First-principles data

| Compound | Space group | System | Theory | Largest spin moment on one atom [μB] |
|---|---|---|---|---|
| PdNiF6 | R-3 | spins parallel | PBEsol | 1.527 |